r2SCAN gives a Si_F center in trigonal yttrium oxyfluoride (remark: this charge state isn't settled) a silicon Bader net charge at a total defect charge of -4 of -2.01 e.